First-principles data

* gaseous NiS, name: nickel monosulfide: ωB97M-V//ωB97X-D3(BJ) contribution of nickel 3d atomic orbitals to the molecular orbital that loses an electron on vertical ionization 77 %, contribution of nickel 4s atomic orbitals to the molecular orbital that loses an electron on vertical ionization 17 %, contribution of sulfur 3p atomic orbitals to the molecular orbital that loses an electron on vertical ionization 6 %, r.m.s. radius of the orbital that loses an electron on vertical ionisation 1.0 angstrom
* free-standing (010) slab of monoclinic (P21/c) ZrO2 with 6 cation layers, at +3% biaxial strain, bare: PBEsol on r²SCAN+rVV10 geometries (remark: not checked against measurements) E_surf (mean of both faces, relative to the equally strained crystal) 1.65 J m-2, excess energy over the strain-free bulk monoclinic polymorph (P21/c) 540.5 meV per cation, total energy of the uncleaved crystal at matching strain relative to that of undeformed monoclinic bulk (space group P21/c) 54.0 meV per cation, magnitude of the vacuum potential step across the slab 0.00 eV
* CaPtIn (Pnma, #62), r2SCAN structure, axes b < a < c: PBEsol + Boltzmann transport with a constant mean free path (remark: the same calculation in r2SCAN missed its lab check; so anisotropic that a polycrystal's value can lie far from the mean) ordinary RH (B ∥ a, B → 0, 295 K) 3.30 ×10⁻¹⁰ m³/C, ordinary RH (B ∥ b, B → 0, 295 K) -2.81 ×10⁻¹⁰ m³/C, weak-field ordinary Hall constant at 295 K for a c-axis field (positive if hole-like) 2.31 ×10⁻¹⁰ m³/C, low-field ordinary Hall constant at 295 K, averaged over field directions (positive if hole-like) 0.933 ×10⁻¹⁰ m³/C
* the gas-phase dissociative ionization e⁻ + MoO2HCl → Mo(O)HCl + O⁺ + 2 e⁻: ωB97M-V//ωB97X-D3(BJ) (remark: not checked against measurements) thermochemical reaction threshold ΔE(0 K) 19.81 eV
* Y2CH2 (P-3m1), r2SCAN structure: r²SCAN with spin–orbit coupling + Boltzmann transport with a constant relaxation time (remark: the same calculation in r2SCAN missed its lab check on Hall coefficients for a constant mean free path; the mean Hall coefficient's sign depends on the scattering that is assumed) ordinary RH (B ∥ a, B → 0, 295 K) 75.6 ×10⁻¹⁰ m³/C, weak-field ordinary Hall constant at 295 K for a c-axis field (positive if hole-like) 93.8 ×10⁻¹⁰ m³/C, low-field ordinary Hall constant at 295 K, averaged over field directions (positive if hole-like) 81.7 ×10⁻¹⁰ m³/C
* initially bare bixbyite In2O3(111), after replacing 1.7 O per nm² by S, 1.78 nm² cell: r²SCAN+rVV10 (remark: from a provisional projection) mean S-In ICOHP for added S bonded to 3 In -4.12 eV, mean ICOBI per S–In bond, added S with 3 In neighbours 0.65
* free-standing (-101) slab of monoclinic (P21/c) Hf0.5Zr0.5O2 with 8 cation layers, Hf and Zr in alternate planes, with 4 H2O taken up on each face per 35 Å² cell: one-shot HSE06 on r²SCAN+rVV10 orbitals and geometries (remark: not checked against measurements; some molecules are loosely bound and turn easily; sensitive to the arrangement of H) ionisation energy minus that of the adsorbate-free film (taken from the bulk valence band edge, mean of both sides) 0.24 eV
* Hf0.5Zr0.5O2/SiO2/(001) Si heterostructure, Si atom (bonded to 4 O at 1.62 to 1.64 Å; 2.4 Å into the amorphous SiO2 from the Si/SiO2 interface at the channel's lower face) in a stack: HSE06 (remark: one small model of the interface) net charge on Si from ground-state IAO population analysis 1.83 e
* silicon, complex formed by a substitutional boron dopant and a substitutional gallium dopant (BSi–GaSi), charge -1, spin 1/2, about C3v symmetry, nucleus: B with 3 Si at 2.05 Å and 1 Ga at 2.32 Å, part of the defect and with the most spin: HSE06 (remark: probably depends on the cell's size; in a test radical the isotropic part was over 25% off the all-electron value) a_iso(¹¹B) 17.9 MHz, ¹¹B anisotropic hyperfine constant b (A∥ = a + 2b) 14.3 MHz
* gas-phase reaction Cu(acac)2 → Cu(CH3C(O)CHCO)(acac) + CH3, acac: acetylacetonate: optB88-vdW//PBE0-D3(BJ) (remark: not checked against measurements) 298 K enthalpy of reaction 272.9 kJ mol⁻¹
* scission of surface-bound Ru(C2H5)(CO) into surface-bound Ru(C2H5) and CO on Ru(10-15): harmonic transition-state theory on optB88-vdW//rev-vdW-DF2 (remark: the same calculation in rev-vdW-DF2 missed its lab check on barriers) log10(kf/s⁻¹) at 200 °C 11.5, log10(kf/s⁻¹) at 300 °C 11.8, log10(kf/s⁻¹) at 400 °C 12.0, log10 of the reverse rate constant in s⁻¹ at 300 °C, per site at unit coverages 10.9
* Lu2Ni2In (P4/mbm), r2SCAN structure: PBEsol + Boltzmann transport with a constant mean free path (remark: the same calculation in r2SCAN missed its lab check) ordinary RH (B ∥ a, B → 0, 295 K) -0.893 ×10⁻¹⁰ m³/C, weak-field ordinary Hall constant at 295 K for a c-axis field (positive if hole-like) -1.47 ×10⁻¹⁰ m³/C, low-field ordinary Hall constant at 295 K, averaged over field directions (positive if hole-like) -1.09 ×10⁻¹⁰ m³/C